We ran LDA+SOC on trigonal ordered AlAs₀.₅Sb₀.₅ [P3m1] and found that its K0 is 64 GPa.

When CsCdP3O6 [R3] is calculated with PBEsol, the K0 is 40 GPa.

We ran LDA on cubic Co [Fm-3m] and found that its K0 is 260 GPa. In the lab, Co (Fm-3m) shows a bulk modulus of 187 GPa (fcc).

When trigonal CoAgCu [P3m1] is calculated with EAM (force field), the K0 is 134 GPa.

When Ti2IrPtSi4 [Pm] is calculated with PET-MAD-S 1.6 (machine-learned potential), the K0 is 147 GPa.

When Zn4Se3Te [P3m1] is calculated with r2SCAN, the K0 is 60 GPa.

We ran Stillinger-Weber (force field) on tetragonal HgCdSeTe [I-4m2] and found that its K0 is 47 GPa.

We ran PBEsol on tetragonal Hg₃SeTe₂ [I-4m2] (keeping the Cd₃SeTe₂ lattice) and found that its K0 is 48 GPa.

We ran LDA on tetragonal Sr₄Bi₂O [I4/mmm] and found that its K0 is 48 GPa.

When Ge-I is calculated with CHGNet 0.3.0 (machine-learned potential), the K0 is 59 GPa. In the lab, it shows a bulk modulus of 77 GPa (experimental reference value).

We ran SevenNet-l3i5 (machine-learned potential) on Nb2GeC [P3m1] and found that its K0 is 115 GPa.

When Co4IrSi10 [C2/m] is calculated with MACE-MPA-0 (machine-learned potential), the K0 is 178 GPa.

We ran PBEsol on rutile SnO₂ [P4₂/mnm] and found that its K0 is 194 GPa. Experimentally, it has a bulk modulus of 212.3 GPa (cassiterite (rutile structure), 298 K, adiabatic).

We ran PET-OMat-S (machine-learned potential) on hexagonal Ti₄SiN₃ [P6₃/mmc] and found that its K0 is 220 GPa.

We ran PET-OMat-S (machine-learned potential) on hexagonal Ti₂PSn [P6₃/mmc] and found that its K0 is 105 GPa.

We ran PET-OMat-S (machine-learned potential) on trigonal TaWMoP₃ [P3m1] and found that its K0 is 212 GPa.

When rutile GeO₂ is calculated with rigid-ion Morse (force field), the K0 is 281 GPa. In experiments on it, the bulk modulus is 257.6 GPa (rutile structure, 298 K, adiabatic).

We ran EAM (force field) on monoclinic W₃Ag [P2/m] and found that its K0 is 263 GPa.

When tetragonal Cs₂CuAsBr₆ [P4/mmm] is calculated with PET-OMAD-S (machine-learned potential), the K0 is 29 GPa.

When Hg2ZnTe3 [P3m1] is calculated with AM05, the K0 is 40 GPa.

When rhombohedral MgS₂ [R-3m] is calculated with r2SCAN+D4, the K0 is 65 GPa.

We ran LDA on cubic PtIn₄ [Im-3m] and found that its K0 is 78 GPa.

When TiWCu4 [F-43m] is calculated with EAM (force field), the K0 is 154 GPa.

When hexagonal HfWN₂ [P-6m2] is calculated with PET-OMAD-S (machine-learned potential), the K0 is 291 GPa.